wurtzite AlN with Mg on 16.7% of the cation sites and Hf on 16.7% of the cation sites, (0001) film at -1% biaxial strain, one quasi-random Al32Mg8Hf8N48 cell, lowest unconstrained path found for polarization reversal in 48 formula units by r2SCAN+rVV10 (remark: not checked against measurements) => switching barrier 71.1 meV per formula unit
NH2/NH-terminated β-Si3N4(10-10) (4.5 NH2 nm⁻², 4.5 NH nm⁻²), band of the scissor of NH2 bonded to Si (6 modes per cell) at the reacting site before the step N-H* + HfCl4 → N-HfCl3* + HCl, 1.3 nm² cell by PBEsol (remark: not checked against measurements; rough, from few k-points) => infrared intensity (per cell, summed over both in-plane directions) 35 km/mol
amorphous SiO2 with 1.4 free OH per nm², reaction Si(tfac)2* + Htfac(g) → Si(tfac)3* + H* (on O) (tfac = trifluoroacetylacetonate) at a top Si atom (originally bonded to 4 O), 1.45 nm² cell by rev-vdW-DF2//r2SCAN+rVV10 (remark: not checked against measurements; a state may be metastable; another Si also takes a fifth neighbour, which the equation doesn't show; crowded by its periodic images; one patch of a glass that a learned potential made; the site is in a strained three-membered ring; the surface is metastable, as it has a lower form) => reaction energy of the ligand's uptake -0.65 eV
Ir(111), with a quarter layer of O in fcc hollows (2×2), C atom (bonded to 3 H and Si; one of 3 alike) of intact adsorbed SiMe3(OMe), coverage 0.98 per nm² by PBEsol ΔSCF on r2SCAN+rVV10 geometries (remark: not checked against measurements; a bond of the surface opens; the hole is probably overscreened in this small cell) => core-level C 1s binding-energy shift (relative to C bonded to 3 H and Si in gaseous SiMe3(OMe), after adding the adsorbate-free surface's work function) 0.28 eV
HfZrO4 [No. 7], Mg_Hf–Ti_Hf complex, polar orthorhombic phase, Hf and Zr in alternate (001) planes, charge 0 by r2SCAN (remark: such values missed their lab check) => initial-state O 1s binding-energy shift from the perfect crystal (one atom 1.0 Å from the defect's centre) 0.00 eV, initial-state O 1s binding-energy shift from the perfect crystal (one atom 2.0 Å from the defect's centre) 2.05 eV, initial-state O 1s binding-energy shift from the perfect crystal (one atom 2.3 Å from the defect's centre) 0.03 eV, initial-state O 1s binding-energy shift from the perfect crystal (one atom 2.7 Å from the defect's centre, the lower in value of 2 sorts there) -0.46 eV, initial-state O 1s binding-energy shift from the perfect crystal (one atom 2.7 Å from the defect's centre, the higher in value of 2 sorts there) -0.03 eV, initial-state O 1s binding-energy shift from the perfect crystal (one atom 2.8 Å from the defect's centre) 0.38 eV
isolated Hf adatom at a close-packed step edge of Ta(110) by transition-state theory on r2SCAN+rVV10 with PBEsol's prefactor (remark: this method missed its lab check on barriers; the program warned about an electronic state; the slab's magnetism may be an artefact) => rate per path of hopping along the step's foot (25 °C) 850000 s⁻¹, rate per path of hopping along the step's foot (100 °C) 1.6e+07 s⁻¹, rate per path of hopping along the step's foot (250 °C) 4.3e+08 s⁻¹, rate per path of hopping along the step's foot (400 °C) 2.7e+09 s⁻¹
F-decorated V_N near the interface of h-BN on 1L MoS2, 1.8 Å into the h-BN from interface 1 by TASK (remark: one site in one model; a metastable level in HSE06; includes a wider rearrangement of the stack; its depth differs with its charge; the same calculation in HSE06 missed its lab check) => transition level above valence band of monolayer MoS2 (+1/0) 0.59 eV
NH3* + I* → NH2* + HI* step on the (110) surface of CoSi2 with mixed Co/Si termination by optB88-vdW//rev-vdW-DF2 (remark: not checked against measurements) => reaction energy (each species adsorbed separately) 0.93 eV
gaseous CoCp(C4H6), name: (butadiene)(cyclopentadienyl)cobalt by ωB97M-V without VV10//ωB97X-D3(BJ) => dipole moment 0.84 D
reaction Cu(P(CH3)3)(Cp)* → Cu(cyclo[CCHCHCHCH])(P(CH3)3)* + H* on Al-terminated θ-CuAl2(001) precovered with 3.3 (Cp) per nm², 1.83 nm² cell by RPBE//rev-vdW-DF2 (remark: the surface itself rearranges; the layer rearranges into a higher form than its reference, and a lower one may exist; the search may have missed a lower arrangement of the layer; the reactant is unbound in this method, so this means little) => activation barrier from the adsorbed reactant 2.30 eV
amorphous oxide with a metal composition of In:Ga:Zn = 3:2:1, O atom (of those within 4 Å) whose 1s level changes most at an O vacancy (charge +2) by LAK ΔSCF on r2SCAN geometries (remark: not checked against measurements; a learned potential made the glass; some sites aren't minima in HSE06; some sites include a lasting rearrangement of the glass) => scatter (1σ) of the core-level O 1s binding-energy shift (over 36 sites) 0.53 eV
reaction 3/2 [Al(N(CH3)2)3]2(g) + 2 Ni(CO)4(g) → Ni2Al3(s) + 9 CH3NCH2(g) + 8 CO(g) + 9/2 H2(g) by optB88-vdW//rev-vdW-DF2 (remark: this method missed its lab check, putting depositions too far uphill) => electronic reaction energy 18.88 eV, reaction free energy with each gas at 1 bar (200 °C) 3.97 eV, reaction free energy with each gas at 1 bar (300 °C) 1.29 eV, reaction free energy with each gas at 1 bar (400 °C) -1.38 eV